β-K2SO4-type Ba2SiO4 by r2SCAN meta-GGA -> nearest-neighbour Si–O distance 1.63 Å, nearest-neighbour Ba–O distance 2.64 Å
SrLaAgSe2S (Cmcm), missing La atom (VLa), at the chemical potential limit most favorable to the defect by r2SCAN+rVV10 with HSE06 band edges (remark: further charges may be stable) -> E_form (EF at midgap) 1.91 eV
TiFeRuGe (F-43m), neutral missing Fe atom (VFe), Fe-rich conditions by r2SCAN meta-GGA -> E_f (unrelaxed) 0.39 eV, ΔM_net 0.0 μ_B
Mg3Al14O24 (Cm), missing Al atom (VAl), 4b (0.0 0.25 0.38), allowed μi giving the lowest defect E_form by r2SCAN with HSE06 band edges -> defect formation energy at the valence band maximum (q = +1) 6.21 eV, defect formation energy at the valence band maximum (q = -1) 7.42 eV, defect formation energy at the valence band maximum (q = -2) 7.87 eV, defect formation energy at the valence band maximum (q = -3) 10.99 eV
CuAu-ordered Ga0.5Al0.5As, missing As atom (VAs) by r2SCAN with HSE06 band edges (remark: further charges may be stable) -> charge-state transition level (+3/+1) referenced to the VBM 0.10 eV, charge-state transition level (+3/+1) under the CBM 1.74 eV, charge-state transition level (+1/0) referenced to the VBM 1.00 eV, charge-state transition level (+1/0) under the CBM 0.84 eV, charge-state transition level (0/−1) referenced to the VBM 1.14 eV, charge-state transition level (0/−1) under the CBM 0.70 eV
Yb2Zn3Ge3(001) surface (C2/m), top layer Yb, then Zn by r2SCAN meta-GGA -> change in distance of the outermost Yb atoms from the slab midplane on relaxation -0.02 Å
ScAlTeO6 (P-31c), Te on the Al site (TeAl) by r2SCAN with HSE06 band edges (remark: further charges may be stable) -> zero-phonon line for electron capture in charge state +2 2.68 eV, Franck–Condon shift for electron capture at charge +2 1.09 eV, average phonon energy for electron capture in charge state +2 74 meV, lower bound on the electron–phonon coupling strength (Huang–Rhys S) for electron capture at defect charge +2 14.6, classical electron capture barrier ΔEb (initial charge +2) 0.59 eV, emission maximum assuming radiative electron capture by a center of charge +2 1.60 eV
LaPd2GaSb (P4/nmm), substitutionally disordered alloy by r2SCAN meta-GGA -> energy of mixing -13.4 meV per atom, alloy interaction parameter -0.134 eV per shared site, mass density 8.48 g/cm^3, departure of the cell volume from Vegard's law (positive if larger) 0.1 %
SrPtGe (P2_13), neutral missing Sr atom (VSr), Sr-rich conditions by r2SCAN meta-GGA -> E_form 3.4 eV
Sr2IrIn8(101) surface (P4/mmm), top layer a half-occupied layer of In, then In and Sr by r2SCAN meta-GGA -> change in distance of the outermost In atoms from the slab midplane on relaxation -1.59 Å
Co4Al3Ge (Pmmm), Co migration by the interstitial mechanism, path: the easiest that leads in all three directions by r2SCAN on a learned potential's paths -> 3D migration barrier 0.89 eV
Ni3Pt5(104) surface (P4/mmm), top layer Ni3Pt5, then Ni3Pt5 by r2SCAN meta-GGA -> workfunction 5.2 eV